{"formula": "InGaS2", "sg": "No. 156", "case": "isolated sheet, 3 layers thick", "xc": "r²SCAN+D3(BJ)", "remark": "doubtful", "conduction band minimum below the vacuum level [eV]": 4.21}
{"formula": "In2SeS", "sg": "No. 164", "case": "isolated sheet, 2 layers thick", "xc": "PBE+D2", "conduction band minimum below the vacuum level [eV]": 4.81}
{"formula": "GaAlNAs", "sg": "P3m1", "case": "(11-20) surface, 5.4 Å film", "xc": "optB88-vdW", "conduction band minimum below the vacuum level [eV]": 4.92}
{"formula": "ZrTiSeS3O2", "case": "sheet", "xc": "PBEsol", "remark": "doubtful", "conduction band minimum below the vacuum level [eV]": 4.59}